First-principles data

| Crystal | Symmetry | Theory | Remark | Result |
|---|---|---|---|---|
| LaHfIr2Al | I-4m2 | DFT (r2SCAN) | - | DOS at EF 0.65 per eV per atom |
| LaScZn2Al2 | P-3m1 | DFT (r2SCAN) | - | ωp 3.79 eV; root mean square (RMS) electron velocity on the Fermi surface 4.68 ×10⁵ m/s; ρ·λ 17.2 ×10⁻¹⁶ Ω m²; plasma frequency along the direction where it is lowest 2.31 eV; maximum plasma energy ħω_p 4.35 eV; figure of merit ρλ along the optimal transport axis 13.7 ×10⁻¹⁶ Ω m² |
| MoB2O6 | C2 | r2SCAN shifted to the HSE06 gap | - | refractive index along the b axis at 589 nm 1.99; n(589 nm) at 12° from c 2.10; index of refraction at 11° to the a-axis for a wavelength of 589 nm 2.12 |
| PrCuSn | P63/mmc | DFT (r2SCAN) | - | CIE 1976 lightness 68; CIELAB a* (+ red, − green) 6; CIELAB yellow-blue coordinate b* 5; colour coordinate C* (CIELAB) 8 |
| Sr10Bi4O3 | I4/mmm | r2SCAN+rVV10 | metallic, and in good metals electrons carry most of the heat | Pugh's ductility index (B/G) 1.82; vl 3.41 km s⁻¹; transverse sound velocity 1.92 km s⁻¹; average sound velocity 2.14 km s⁻¹; TD 207 K; minimum lattice thermal conductivity κ_min 0.43 W m-1 K-1 |
| NaCl-type gadolinium monotelluride | - | r2SCAN+rVV10 | - | small-sphere absorption in water over the 400–700 nm range 29 μm²/μm³; small-sphere absorption in water over the 700–1350 nm range 10 μm²/μm³ |
| Cu2CdGeTe2S2 | C2 | r2SCAN shifted to the HSE06 gap | - | long-wavelength refractive index 3.11; electronic contribution to the dielectric constant 9.64; index of refraction n for 589 nm light 3.68; optical birefringence (λ → ∞) 0.212; Δn(589 nm) 0.624; absorption threshold for vertical transitions at α = 1 μm⁻¹ 1.13 eV |
| Zr2MnPd | P4/mmm | DFT (r2SCAN) | - | bulk modulus K 108 GPa |